First-principles data

When wurtzite AlN with Mg on 12.5% of the cation sites and Zr on 12.5% of the cation sites, with the dopants confined to every second basal plane (stress-free, Al36Mg6Zr6N48 cell) is calculated with DFT-LDA (remark: the same calculation in HSE06 missed its lab check), the theoretical energy gap (counting any defect levels) is 2.29 eV.

We ran r2SCAN ΔSCF on r2SCAN+rVV10 geometries on an O atom (bonded to C, and to Al and Ru of the surface) of intact adsorbed EtCOOH on bare RuAl(110) (coverage 1.00 per nm²) (remark: its lab check passed, but had no case like this) and found that its EB(O 1s) (EF = 0, calibrated to one experimental line) is 531.37 eV.

We ran RPBE ΔSCF on r2SCAN+rVV10 geometries on an N atom (bonded to 2 C and Si, and to Ti of the surface) of intact adsorbed SiMe3(NMe2) on bare TiN(100) (coverage 0.86 per nm²) (remark: its lab check passed, but had no case like this; the hole is probably overscreened in this small cell) and found that its EB(N 1s) (EF = 0, calibrated to one experimental line) is 400.49 eV and its XPS chemical shift of N 1s from the substrate component is 3.27 eV.

When the etch step (*N)2(*NH)SiBr + H2O(g) → (*N)2SiBr(OH)···*NH2 (H2O adding across the Si-N back bond (to *NH)) on β-Si3N4(0001) surface with 6.0 NH2 groups and 6.0 NH groups per nm² (supercell cross-section 1.50 nm²) is calculated with rev-vdW-DF2//r2SCAN+rVV10 (remark: not checked against measurements; other bonds change too; the product isn't quite the equation's), the ΔE_rxn from isolated reactants to product is -1.05 eV.

We ran B2GP-PLYP-D3(BJ)//ωB97X-D3(BJ) on the gas-phase dissociation n-C4F9 → 1-C4F8 + F (parent molecule: nonafluorobutyl radical) (remark: not checked against measurements) and found that its dissociation energy at 0 K is 2.39 eV.

When CH2NH adsorbed on Si-terminated ZrSi2(021) (axes c < a < b) is calculated with detailed balance with unit sticking on RPBE//rev-vdW-DF2 (remark: the same calculation in rev-vdW-DF2 missed its lab check on binding energies), the log10 k_des(200 °C) in s⁻¹ is 6.3, the log10 k_des(300 °C) in s⁻¹ is 8.3 and the log10 k_des(400 °C) in s⁻¹ is 9.7.

When the gas-phase reaction Pt(PMe3)3 → Pt(PMe3)2 + PMe3 is calculated with PBE0-D3(BJ) (remark: not checked against measurements), the DH_298 (bond dissociation enthalpy) is 107.6 kJ/mol and the reaction entropy at 298 K and 1 bar is 154 J/(mol K).

When the reaction CH3C(CH2)CH2* → tmm* + H* on Al-terminated θ-CuAl2(001) (tmm: trimethylenemethane) is calculated with r2SCAN+rVV10//rev-vdW-DF2 (remark: not checked against measurements), the ΔrE for separately adsorbed species is -0.27 eV.

When substitutional I at a lattice site 2.3 Å below the stepped Ru(10-15) surface is calculated with BEEF-vdW on rescaled rev-vdW-DF2 geometries (remark: the same calculation in rev-vdW-DF2 missed its lab check on pure metals; metastable, as a structure with a displaced host atom lies over 1 eV lower), the substitutional formation energy E_f (μ_I from gaseous HI minus 1/2 H2, μ_Ru from bulk solid Ru) is 3.36 eV and the seg. energy (ref. like site at depth 3.9 Å, negative favors this site) is -0.24 eV.

When gaseous HfCl(NH2)3⁻ (doublet, anion of: triamidochlorohafnium) is calculated with ωB97X-D3(BJ) (remark: the ion is at best metastable), the Hf–Cl distance is 2.519 Å, the Hf(center)–N(ligand) distance is 2.096 Å, the smallest Cl–Hf–N bond angle is 91 deg, the maximum Cl–Hf–N valence angle is 175 deg, the N-Hf-N bond angle (min.) is 91 deg and the θ_max(N–Hf–N) is 137 deg.

We ran HSE06 on r2SCAN geometries on a Zn atom (neighbours O at 1.90, 2.01 and 2.04 Å; H at 1.63 Å; nearest metal Zn at 2.68 Å; 1.63 Å from the defect) at an O vacancy holding one H (charge 0; as H on metal; the missing O was bonded to 1 In, 1 Ga and 2 Zn; nearest metals Zn at 1.7 Å, In at 2.1 Å, Ga at 2.3 Å, Zn at 2.4 Å and In at 3.4 Å) in amorphous InGaZnO4 (cooled at 270 K/ps) (remark: a learned potential made the glass; it may ionize in a larger cell; this form is never the stable one in HSE06) and found that its integrated s spin density within the atom's PAW sphere is 0.021 electrons, its p component of the local spin magnetization in the PAW sphere is 0.019 electrons and its d component of the site-projected spin magnetisation (PAW sphere) is 0.008 electrons.

When the gas-phase dissociative ionization e⁻ + AlMe(SiMe3) → AlMe⁺ + SiMe3 + 2 e⁻ is calculated with r2SCAN-D4//ωB97X-D3(BJ) (remark: not checked against measurements), the thermodynamic energy threshold E_thr at 0 K is 9.11 eV.

When the reaction Hf* + 4 F* + 3 HNMe2(g) → Hf vacancy + HfF(NMe2)3(g) + 3 HF(g) at a top Hf atom (originally bonded to 5 F and 1 O) on amorphous HfO2 with 6.7 F per nm² (1.19 nm² cell) is calculated with rev-vdW-DF2//r2SCAN+rVV10 (remark: r2SCAN+rVV10 missed its lab check on which materials etch; one patch of a glass that a learned potential made; the surface is metastable, as it has a lower form), the overall reaction energy per removed atom is 6.71 eV.

We ran HSE on As on Ga's site in zinc-blende GaAs (F-43m) (charge +1, spin 1/2, about Td symmetry, nucleus: Ga with 4 As at 2.45 to 2.46 Å, 4.63 Å from the atom with the most spin, mean of 12 alike) (remark: the isotropic part lacks core polarization) and found that its A_iso(⁶⁹Ga) is -1.53 MHz and its Ga-69 dipolar hyperfine constant A_dip (A∥ = A_iso + 2A_dip) is -0.10 MHz.

When Se-decorated O vacancy near the interface of amorphous Al2O3 on amorphous InGaZnO4 (within non-crystalline Al2O3, 0.6 Å from interface no. 1) is calculated with HSE (remark: one site in one model; this method missed its lab check), the one third of the trace of the 77Se hyperfine tensor A, atom with the most spin, charge state +3 is 57.3 MHz.

When N_O in amorphous Ga-Zn oxide (Ga:Zn = 1:2) (O site originally coordinated by Ga (1.85 Å) and three Zn (1.97, 2.02, 2.12 Å), EF at the CBM, referenced to ½N2 and ½O2) is calculated with DD-PBE0 (remark: a learned potential made the glass; not checked against measurements, and a related check on crystals missed; a single hole may be bound too weakly; one site in one model), the charged-state formation energy (q = 0) is 4.80 eV.

We ran PW6B95-D3(BJ)//ωB97X-D3(BJ) on the gas-phase abstraction Ni(acac)2 + H → Ni(CH3C(O)CHC(CH2)O)(acac) + H2 (acac: acetylacetonate) (remark: the same calculation in ωB97M-V missed its lab check on activation energies; a ground state's spin is unsure) and found that its 298 K activation enthalpy along the spin-quartet route from the free reactants is 18.4 kJ/mol.

We ran BEEF-vdW + harmonic transition-state theory on rescaled rev-vdW-DF2 geometries and vibrations on B penetration into NiAl(110) (Al/Ni termination) (B areal density 1.4 nm⁻², from the energetically preferred site in the top 2.15 Å to that 2.15–4.3 Å below the surface) (remark: not checked against measurements) and found that its lg(k/s⁻¹) at 200 °C is 2.9, its lg(k/s⁻¹) at 300 °C is 4.7 and its lg(k/s⁻¹) at 400 °C is 5.9.

When the Σ31 (651)[-111] symmetric tilt grain boundary in bcc Nb is calculated with RPBE (remark: the same calculation in r2SCAN missed its lab check; may depend on the cell's size), the specific grain boundary energy is 0.804 J m⁻².

When the intermediate formed during F⁻-induced Hf–O scission of the HfO2 model cluster Hf(OH)3-OHf(OH)3 in water (3 further explicit waters, etchant at 1 mol/L, a path on which the metal first binds the new group; at this point: with the bond whole and a new group other than water on the metal) is calculated with B3LYP-D4/C-PCM, the distance between the central Hf and the leaving O is 2.186 Å, the length of the new Hf-F bond is 2.062 Å and the ∠(new bond, bond to LG) is 84 deg.

When gaseous YCl2 (name: yttrium dichloride) is calculated with ωB97X-D3(BJ), the Y(center)–Cl(ligand) distance is 2.420 Å and the chlorine–yttrium–chlorine angle is 128 deg.

When randomly placed Si vacancies in MoSi2 (I4/mmm) (12.2 per 100 lattice sites, or 18% of the Si sites) is calculated with GGA-PBEsol (remark: the lattice partly rebuilt itself on relaxing; a cell changed shape, which a film might not allow; not fully relaxed), the minimum Mo–Mo nearest-neighbor distance is 2.51 Å, the minimum interatomic distance r_min for Mo-Si pairs is 2.36 Å and the minimum Si–Si nearest-neighbor distance is 2.30 Å.

When the Rh2Si-terminated MnP-type RhSi(101) / 7.7 O atoms per nm² / Rh2Si-terminated MnP-type RhSi(101) junction (from the lower lead upward, close-packed rows aligned, the leads mutually twinned) is calculated with RPBE (remark: the same calculation in r2SCAN missed its lab check; an idealized interface; the parted faces rebuild; a lower structure may exist), the W_sep at the weakest cut is 1.58 J m⁻².

When the loss of F from Al(CH3CH(CH2)CH3)F* to form Al(CH3CH(CH2)CH3)* and F* on the mixed Al/Co termination of CoAl(110) is calculated with harmonic transition-state theory on r2SCAN+rVV10//rev-vdW-DF2 (remark: the same calculation in rev-vdW-DF2 missed its lab check on barriers; the slab's lower magnetic state isn't used), the log10 of the rate constant of the forward reaction in s⁻¹ at 200 °C is 7.3, the log10 of the rate constant of the forward reaction in s⁻¹ at 300 °C is 8.3, the log10 of the rate constant of the forward reaction in s⁻¹ at 400 °C is 8.9 and the log10 of the reverse reaction rate per site in s⁻¹ at unit coverages and 300 °C is 11.6.

When the Fe_{Si} defect in diamond cubic Si (charge 0, spin 2, about Cs symmetry, nucleus: Si with 4 Si at 2.35 to 2.36 Å, 5.94 Å from the atom with the most spin, mean of 2 alike) is calculated with r2SCAN on HSE06 geometries, the net spin within the atom's Voronoi cell is 0.021 electrons.

When gaseous BiF2⁻ (triplet, anion of: bismuth difluoride) is calculated with ωB97X-D3(BJ) (remark: a ground state's spin is unsure), the Bi(center)–F(ligand) distance is 2.230 Å and the fluorine–bismuth–fluorine angle is 180 deg.

We ran HSE06 (relaxed in HSE06) on a substitutional nitrogen impurity (N_O) in amorphous In-Ga-Zn-O of composition In:Ga:Zn = 1:2:1 (remark: a learned potential made the glass; not checked against measurements, and a related check on crystals missed) and found that its standard deviation over sites of the effective correlation energy U is 0.81 eV.

When yttrium substituted on the hafnium site at the 180° domain wall on (100) in ferroelectric Pca2_1 HfO2 (same tetragonal distortion in both domains, no polar-layer offset, q = -1, defect at nonpolar parent coordinates (0.5, 0, 0.5), 51 Å² of DW per defect, DW motion without O leaving its cation tetrahedron) is calculated with LDA on r2SCAN+rVV10 geometries (remark: not checked against measurements; depends on the cell's width), the intrinsic domain-wall motion barrier (no defect) for the same wall area is 0.316 eV.

We ran LAK + defect scattering theory on off-center H_Si in NbSi2 (P6_222, No. 180) (remark: not checked against measurements; another form has nearly the same energy) and found that its isotropic average of the dilute-limit defect resistivity per at.% is 41.7 μΩ cm per at.%.

When the reaction [C4H9O3P]H* + Hf(NMe2)4 → [C4H9O3P]Hf(NMe2)3* + HNMe2 (Hf(NMe2)4 = tetrakis(dimethylamido)hafnium) at a full inhibitor layer of butylphosphonic acid (bound by BuPO3H2 + OH* → PC4H10O3* + H2O; 3.4 per nm²) on amorphous SiO2 surface with an OH density of 4.1 nm⁻² (lateral cell area 1.45 nm², under 10 Pa of gas) is calculated with transition-state theory on rev-vdW-DF2//r2SCAN+rVV10 (remark: not checked against measurements; from a constrained structure, not a true saddle; one patch of a glass that a learned potential made; the slab has a lower form; the top may be a constrained point on the way into the layer; with estimated vibrations), the Arrhenius activation energy of the reaction from the adsorbed state at 250 °C is 0.40 eV, the log10 of the forward rate constant from the adsorbed state (s⁻¹) at 250 °C is 6.4 and the decadic logarithm of the reaction probability per incident molecule at 250 °C is -8.0.

We ran HSE on the (V_{N}–Zn_{Al}) defect complex in w-AlN (ground-state configuration in each charge state) (remark: not checked against measurements) and found that its ΔEf (q = 0) at a hydrostatic volume change ΔV/V0 = -1.5% is 15 meV, its ΔEf (q = 0) at a hydrostatic volume change ΔV/V0 = +1.5% is -26 meV, its formation enthalpy change of the defect in charge state 0 with -2% equibiaxial strain in the (001) plane is -32 meV, its formation enthalpy change of the defect in charge state 0 with +2% equibiaxial strain in the (001) plane is -62 meV, its ΔE_form (-1% strain, uniaxial stress ∥ [100], q = 0, most stable orientation) is -4 meV and its ΔE_form (+1% strain, uniaxial stress ∥ [100], q = 0, most stable orientation) is -14 meV.

When the reaction Ti* + MoF6(g) → [1 Mo in Ti's place, with 2 F adsorbed]* + TiF4(g) at a top Ti atom (originally bonded to 5 O) on clean anatase TiO2(101) (1.55 nm^2 surface supercell) is calculated with HSE06-D3(BJ)//r2SCAN+rVV10 (remark: not checked against measurements), the energy of reaction for the conversion is -2.13 eV.